TiSi2 in Cmcm, point defect Ni_Si, 4c Si position, closest atom Si at 2.51 Å
functional: r2SCAN
remark: not checked against measurements
formation energy above that of the most favorable Ni site, at the Ti-rich extreme where the formation energy of a native defect falls to zero: 0.00 eV
formation energy above that of the most favorable Ni site, at the Si-rich extreme where the formation energy of a native defect falls to zero: 0.39 eV
defect formation energy relative to the lowest-energy Ni site, with chemical potentials halfway between their extremes: 0.00 eV